1. GaAl3BP5 (space group R3m), (0001)-plane biaxial strain: -2%: r²SCAN static k value 10.0
2. β-Ga2Se3, (001)-plane biaxial strain: -0.8%: r²SCAN static k value 10.5
3. AlGaSb2O8 (space group P2): GGA-PBEsol static k value 12.6
4. Fr2PtH2 (space group I4/mmm): GGA-PBEsol static k value 11.7
5. RbCdClBr2 (space group P21/m): r²SCAN static k value 7.9
6. Hg3GeS4 (space group P1): r2SCAN+D3(BJ) static k value 19.4
7. Cs2InCl5 (space group I4mm): GGA-PBEsol static k value 7.0
8. SrMg2Sb2O8 (space group R-3), constrained to the SrMg2P2O8 lattice: GGA-PBEsol static k value 20.3
9. CsGeF3 (space group R3c): GGA-PBEsol static k value 7.1
10. ramsdellite TiO2: r²SCAN (remark: doubtful: two programs disagree under PBEsol) static k value 53.5; vs measured: TiO2 (phase not stated): static permittivity 100 (same at 1 MHz)
11. CaNbNO2 (space group P4mm): GGA-PBEsol static k value 23.2
12. hexagonal GaP, at 2 GPa: GGA-PBEsol static k value 12.1; vs measured: GaP (zincblende, F-43m) at ambient pressure: static permittivity 11.1 (300 K)
13. ScInSe3 (space group P21/m): r²SCAN static k value 11.4
14. CsAlSe2 (space group C2/c): r²SCAN static k value 7.2
15. BeZnCd4S6 (space group Cm): r²SCAN static k value 8.9
16. BaScLiSSe2 (space group Cmcm), +2% biaxial strain in the (100) plane: GGA-PBEsol static k value 19.7